[r2SCAN] LaZr7Si4 in Imma, orthorhombic, distant pair: shortest La–La distance = 5.165 Å